[r2SCAN+U] Li2FeW2O8 (P-1): mean Bader basin volume (Li) = 3.0 Å³, mean Bader basin volume (Fe) = 9.4 Å³, mean Bader basin volume (W) = 8.9 Å³, mean Bader basin volume (O) = 13.1 Å³